First-principles data

amorphous ZrSiO₄ with one added Mo atom, ground-state site in each structural model, averaged over models; PBEsol on r²SCAN geometries (remark: not checked against measurements; a learned potential made the glass); (5+/4+) CTL above the VBM 1.45 eV
InAlP₂ (indium aluminum phosphide) (P-4m2, No. 115), Cr_In; r²SCAN with HSE06 band edges (remark: less sure for a partly filled d or f shell; this method missed its lab check); (+/0) CTL above the VBM 0.50 eV; (+/0) CTL below the CBM 1.76 eV; (0/-) CTL above the VBM 1.26 eV; (0/-) CTL below the CBM 1.00 eV
Zn₄SeS₃ (P-43m, No. 215), C_S, atomically ordered alloy; r²SCAN with HSE06 band edges (remark: the host's gap may be too narrow); (0/-) CTL above the VBM 0.95 eV; (0/-) CTL below the CBM 2.08 eV; (-/2-) CTL above the VBM 1.87 eV; (-/2-) CTL below the CBM 1.16 eV
β-Ga₂O₃, Ca_Ga, 6-coordinate Ga site, mean Ga–O bond length 2.00 Å, spin-only moments 2 μB (charge +1) and 1 μB (charge 0), charge 0 in a higher-lying local minimum; HSE06; (+/0) CTL above the VBM 0.48 eV; (+/0) CTL below the CBM 3.73 eV
GaN (gallium nitride), Mn_Ga-Va_N pair, N↑ − N↓ equivalent to 3 μB at q = +2 and 4 μB at q = +1; HISS (remark: this method missed its lab check); (2+/+) CTL above the VBM 0.72 eV; (2+/+) CTL below the CBM 3.34 eV
cassiterite (SnO₂), Zn_Sn, N↑ − N↓ equivalent to 3 μB at q = +1 and 2 μB at q = 0; DD-r²SCAN (remark: the same atoms are lower as another defect); (+/0) CTL above the VBM 1.18 eV; (+/0) CTL below the CBM 2.81 eV
amorphous WO₃ with one added Co atom, ground-state site in each structural model, averaged over models; DD-PBE0 on r²SCAN geometries (remark: not checked against measurements; a learned potential made the glass); (3+/2+) CTL above the VBM 1.82 eV
diamond cubic Si (Fd-3m), Sb on Si's site next to interstitial F, net spin 0 μB at charge +2 and 1 μB at charge +1; HSE06 (remark: one charge is never the lowest (negative U); the pair isn't bound at some charges); (2+/+) CTL above the VBM 0.78 eV; (2+/+) CTL below the CBM 0.36 eV
Pb₂ZrTiO₆ (lead zirconium titanium oxide) (R3m, No. 160), Co_Ti; G0W0 from r²SCAN + r²SCAN relaxation energies (remark: less sure for a partly filled d or f shell; the host's gap is unsure; not converged with the cell's size; not checked against measurements); (0/-) CTL above the VBM 0.88 eV
MgAl₂O₄ spinel, Zr_Mg; HSE06 (remark: less sure for a partly filled d or f shell; the host's gap may be too narrow); (2+/+) CTL above the VBM 5.26 eV; (2+/+) CTL below the CBM 1.93 eV; (+/0) CTL above the VBM 6.49 eV; (+/0) CTL below the CBM 0.69 eV
amorphous GeSe with one added Ni atom, ground-state site in each structural model, averaged over models; HSE06 on r²SCAN geometries (remark: not checked against measurements; a learned potential made the glass; charge or spin leaves the guest in some cells); (2+/+) CTL above the VBM 0.30 eV; (+/0) CTL above the VBM 0.56 eV
Ga₃AlP₄ (gallium aluminum phosphide) (P-43m, No. 215), Hf_Al, atomically ordered alloy; r²SCAN with HSE06 band edges (remark: spin-orbit coupling matters here, and is left out; less sure for a partly filled d or f shell; this method missed its lab check); (+/0) CTL above the VBM 1.68 eV; (+/0) CTL below the CBM 0.61 eV; (0/-) CTL above the VBM 2.13 eV; (0/-) CTL below the CBM 0.16 eV
Ge, Al_Ge-N_Ge pair, N↑ − N↓ equivalent to 1 μB at q = -1 and 0 μB at q = -2; DD-r²SCAN (remark: one charge is never the lowest (negative U)); (-/2-) CTL above the VBM 0.50 eV; (-/2-) CTL below the CBM 0.21 eV
HfZrO₄ (hafnium zirconium oxide) (Pc, No. 7), Sb_Hf, net magnetization 1 μB (q = -2), 0 μB (q = -3), metastable geometry for q = -3; DD-r²SCAN (remark: one charge is never the lowest (negative U); the same atoms are lower as another defect); (2-/3-) CTL above the VBM 5.36 eV; (2-/3-) CTL below the CBM 0.97 eV
MgZn7Se8 (F-43m), Sn on Se's site, an ordered alloy, on the 16e site with 4 Zn neighbours at a mean 2.47 Å; r²SCAN with HSE06 band edges (remark: an unsure finite-size correction; may be too deep; the host's gap may be too narrow); (4+/2+) CTL above the VBM 0.35 eV; (4+/2+) CTL below the CBM 2.15 eV
β-Si3N4 (P63/m), vacancy of N next to interstitial H, on the N site with 3 Si neighbours at a mean 1.73 Å, net spin 1 μB at charge +1 and 0 μB at charge 0, in a metastable form at charge 0; DD-r²SCAN (remark: one charge is never the lowest (negative U)); (+/0) CTL above the VBM 2.45 eV; (+/0) CTL below the CBM 4.50 eV
AlN (aluminum nitride), Sc_Al-Hᵢ pair, lowest-energy structure taken separately for each charge; DD-r²SCAN (remark: not checked against measurements); (+/-) CTL above the VBM 3.69 eV; shift per unit pressure of the (+1/-1) defect level measured from the valence band edge, E_T − E_V 6 meV/GPa; ∂(E_CBM − ε(+1/-1))/∂P 38 meV/GPa
theta-Al₂O₃, Va_O, O sublattice position coordinated by 3 Al atoms, mean separation 1.83 Å, total spin magnetization 0 μB (charge state +2), 1 μB (charge state +1); DD-r²SCAN (remark: one charge is never the lowest (negative U)); (2+/+) CTL above the VBM 4.75 eV; (2+/+) CTL below the CBM 3.90 eV
YAl₃N₄ (yttrium aluminum nitride) (Cm, No. 8), Au_Al, ordered compound, not a random alloy, Wyckoff site 2a, 4 × N at d_avg = 1.96 Å; r²SCAN with HSE06 band edges (remark: spin-orbit coupling matters here, and is left out; less sure for a partly filled d or f shell; an unsure finite-size correction; the host's gap may be too narrow); (3+/0) CTL above the VBM 0.73 eV; (3+/0) CTL below the CBM 2.98 eV
MgO (magnesium oxide), N_O-Na_Mg pair, lowest-energy structure taken separately for each charge; HSE06 (remark: not checked against measurements); (0/-) CTL above the VBM 1.61 eV; shift per unit pressure of the (0/-1) defect level measured from the valence band edge, E_T − E_V 2 meV/GPa; ∂(E_CBM − ε(0/-1))/∂P 63 meV/GPa
rhombohedral Bi₂Te₃, Ti_Bi; G0W0 from r²SCAN + r²SCAN+rVV10 relaxation energies (remark: spin-orbit coupling matters here, and is left out; less sure for a partly filled d or f shell; not converged with the cell's size; not checked against measurements); (+/0) CTL above the VBM 0.69 eV
GaAl₃P₄ (gallium aluminum phosphide) (P-43m, No. 215), Feᵢ, atomically ordered alloy; HSE06 (remark: a lower state may be missing; less sure for a partly filled d or f shell; this method missed its lab check); (2+/+) CTL above the VBM 0.64 eV; (2+/+) CTL below the CBM 1.67 eV; (+/0) CTL above the VBM 1.92 eV; (+/0) CTL below the CBM 0.38 eV
sphalerite (ZnS), Ni_Zn, lowest-energy structure taken separately for each charge; DD-r²SCAN (remark: not checked against measurements); (0/-) CTL above the VBM 2.79 eV; shift per unit pressure of the (0/-1) defect level measured from the valence band edge, E_T − E_V -20 meV/GPa; ∂(E_CBM − ε(0/-1))/∂P 82 meV/GPa; vs experiment: ZnS (phase not stated): defect level above the valence band 2.46 eV (for Ni, acceptor (-/0), substitutional on cation site)
HfO₂ (hafnium oxide) (Pca2₁, No. 29), C_O-La_Hf pair, lowest-energy structure taken separately for each charge; r²SCAN (remark: not checked against measurements); (0/-) CTL above the VBM 2.51 eV; shift per unit pressure of the (0/-1) defect level measured from the valence band edge, E_T − E_V -1 meV/GPa; ∂(E_CBM − ε(0/-1))/∂P 12 meV/GPa
amorphous La₂Si₂O₇ with one added Ir atom, ground-state site in each structural model, averaged over models; r²SCAN+rVV10 on r²SCAN geometries (remark: not checked against measurements; a learned potential made the glass); (3+/2+) CTL above the VBM 1.21 eV; (2+/+) CTL above the VBM 1.84 eV; (+/0) CTL above the VBM 2.69 eV; (0/-) CTL above the VBM 2.98 eV
rhombohedral YOF, Br_O; DD-RSH-CAM (remark: the carriers may be the host's own; the host's gap may be too wide; this method missed its lab check); (+/0) CTL above the VBM 6.82 eV; (+/0) CTL below the CBM 1.70 eV
amorphous ZrO₂ with one added Mo atom, ground-state site in each structural model, averaged over models; PBEsol on r²SCAN geometries (remark: not checked against measurements; a learned potential made the glass); (6+/5+) CTL above the VBM 1.18 eV; (5+/4+) CTL above the VBM 1.77 eV; (4+/3+) CTL above the VBM 2.22 eV
tetragonal SrTiO₃ (I4/mcm, No. 140), Hg_Ti, N↑ − N↓ equivalent to 1 μB at q = -1 and 0 μB at q = -2; HSE06 (remark: one charge is never the lowest (negative U); depends on the cell's size; may include a distortion of the host itself); (-/2-) CTL above the VBM 0.98 eV; (-/2-) CTL below the CBM 2.37 eV
luzonite Ga₃AlAs₄ (P-43m, No. 215), Te_As, atomically ordered alloy; r²SCAN with HSE06 band edges + a hydrogenic model with r²SCAN's band mass (remark: this method missed its lab check); (+/0) CTL above the VBM 1.66 eV; (+/0) CTL below the CBM 0.01 eV
wurtzite BeO (P63mc), Rh on Be's site; DD-RSH-CAM (remark: less sure for a partly filled d or f shell; the carriers may be the host's own; a charge may not be stable; the host's gap may be too wide); (3+/2+) CTL above the VBM 1.13 eV; (3+/2+) CTL below the CBM 10.53 eV
InGaZnO₄ (indium gallium zinc oxide) (P2/m, No. 10), Sn_In-W_In pair, cation-ordered, two In sites, one 6-fold O-coordinated at a mean 2.19 Å, the other 6-fold O-coordinated at a mean 2.19 Å, total moment 1 μB (charge +3) and 2 μB (charge +2), metastable at charge +3; DD-r²SCAN (remark: the pair isn't bound at some charges); (3+/2+) CTL above the VBM 2.66 eV; (3+/2+) CTL below the CBM 1.42 eV
Ta on W's site in free-standing monolayer WS2 (2H) under 4% biaxial tension; r²SCAN+rVV10 (remark: such values missed their lab check); (0/-) CTL above the VBM 0.47 eV; (0/-) CTL below the CBM 0.54 eV; ε(0/-1) vs. vacuum -5.22 eV